When Cr$_2$CoIr (Pmm2) is calculated with r²SCAN, the Cr–Co nearest-neighbor distance is 2.58 Å and the Cr–Ir nearest-neighbor distance is 2.60 Å.